| formula | symmetry | system | functional | remark | energy ΔE above the bulk crystalline phase (T = 0 K) [eV atom⁻¹] | effective surface energy γ_eff at 0 K (excess energy per nominal area) [J/m^2] |
|---|---|---|---|---|---|---|
| TiSi2 (titanium disilicide) | Fddd | free-standing (001) slab, 0.21 nm thick,, 1-atomic-layer slab, shortest axis a, longest axis c | RPBE on rescaled r2SCAN geometries | not checked against measurements | 1.450 | 1.74 |